When rhombohedral HgZn6S7 (R3m, No. 160) is calculated with r2SCAN meta-GGA, the median optical transition energy is 6.526 eV.